First-principles data

He(i) migration in orthorhombic NiSi (No. 62) (on the way He takes a site of Si and pushes that atom out, at the highest saddle for diffusion along [010], He next to 4 Ni and 3 Si, host Si displaced off the lattice sites) was studied in DFT-r2SCAN, where its shortest He-Ni distance equals 2.02 Å, its shortest He-Si distance equals 2.10 Å, its distance of He from the nearest ideal Si site (a vacated one) equals 1.10 Å and its length of He's hop equals 1.74 Å.
He trapped at a vacancy in Ni (Fm-3m) (ferromagnetic, He next to 12 Ni) was studied in RPBE, where its shortest He-Ni distance equals 2.54 Å and its distance of He from the nearest ideal Ni site (a vacated one) equals 0.00 Å.